## GeSiO$_{4}$ (No. 82)
r²SCAN results
remark: doubtful: it includes the strain energy of another functional's geometry
E$_{form}$: -2.37 eV atom⁻¹

## NaSr$_{2}$CBr (No. 99)
GGA-PBE results
E$_{form}$: -0.23 eV atom⁻¹

## thallium monochloride (No. 63)
GGA-PBEsol results
E$_{form}$: -0.96 eV atom⁻¹
measured: TlCl (Pm-3m): formation enthalpy = -204.1 kJ/mol (298 K)

## HfTaFe$_{4}$ (No. 186)
GGA-PBE results
E$_{form}$: -0.25 eV atom⁻¹

## ZnGeSi2P4 (#82)
PET-OMat-S (machine-learned potential) results
E$_{form}$: -0.07 eV atom⁻¹

## Pb$_{4}$SnSe$_{5}$ (No. 166)
GGA-PBEsol results
E$_{form}$: -0.55 eV atom⁻¹

## AlIn$_{3}$N$_{4}$ (No. 44)
r²SCAN results
remark: doubtful: it includes the strain energy of another functional's geometry
E$_{form}$: -0.03 eV atom⁻¹

## GaAlO$_{3}$ (No. 161)
GGA-PBEsol results
E$_{form}$: -2.52 eV atom⁻¹

## PbGeSe$_{3}$ (No. 156)
GGA-PBE results
remark: doubtful: it includes the strain energy of another functional's geometry
E$_{form}$: -0.19 eV atom⁻¹

## Bi$_{4}$SeS (No. 7)
r²SCAN results
remark: doubtful: it includes the strain energy of another functional's geometry
E$_{form}$: -0.02 eV atom⁻¹

## ScTaH2 (Pmmm)
PET-MAD-S 1.6 (machine-learned potential) results
E$_{form}$: -0.31 eV atom⁻¹

## Al$_{4}$Te$_{2}$SeS (No. 156)
PBE+D3(BJ) results
E$_{form}$: -0.48 eV atom⁻¹